DFT results

formula & symmetry & functional & span between the two doping limits [eV] \\
\hline
cadmium thiogermanate & Cc & derived from HSE06, and from the study of doping limits (r2SCAN, against HSE06's band edges) & 1.70 \\